Sn2Pb3CGe4 (No. 160) was studied in PBE (remark: doubtful: it includes the strain energy of another functional's geometry), where its formation energy equals 0.5 eV per atom.
Within SevenNet-l3i5 (machine-learned potential), GdCo3B2 (No. 191) (+1.5% uniaxial strain along [0001]) is found to have an energy relative to the unstrained cell of 0.884 meV/atom and a uniaxial stress, positive in tension of 1.748 GPa.